a parallel bilayer of MoSe2 on WSe2 in AbA CaC stacking, sites lettered from the bottom, anions in capitals, strained to a common lattice, in an applied vertical field D/ε0, positive upward, atoms held fixed
functional: rev-vdW-DF2
remark: not checked against measurements
energy relative to AbA BcB stacking at 2 V/nm: 0.05 meV per unit cell

bilayer of WSSe (S-W-Se from the bottom) on WSSe (Se-W-S from the bottom) midway between AbA BcB and AbA CaC stacking, bottom-up stacking notation, uppercase anions, clamped-ion calculation in an external out-of-plane field D/ε0 (up is positive)
functional: r2SCAN+rVV10
remark: not checked against measurements
energy relative to AbA BcB stacking at 2 V/nm: 14.59 meV per unit cell

a parallel bilayer of WS2 midway between AbA BcB and AbA CaC stacking, sites lettered from the bottom, anions in capitals, in an applied vertical field D/ε0, positive upward, atoms held fixed
functional: rev-vdW-DF2
remark: not checked against measurements
energy relative to AbA BcB stacking at 2 V/nm: 14.73 meV per unit cell

bilayer of MoSSe (Se-Mo-S from the bottom) on MoSSe (S-Mo-Se from the bottom) midway between AbA BcB and AbA CaC stacking, bottom-up stacking notation, uppercase anions, clamped-ion calculation in an external out-of-plane field D/ε0 (up is positive)
functional: r2SCAN+rVV10
remark: not checked against measurements
energy relative to AbA BcB stacking at 2 V/nm: 12.85 meV per unit cell